Sc₄In₂O in I4/mmm, neutral antisite Sc on the In sublattice (ScIn), supercell size: 35 atoms / MS-PBEl / DOS within ~0.4 eV of EF 0.643 states/eV per atom
Pb₄Sn₄Se₃Te₅ in Cm / r²SCAN+rVV10 / calculated largest energy gap near the Fermi level 0.465 eV / calculated highest occupied to lowest unoccupied eigenvalue gap 0.465 eV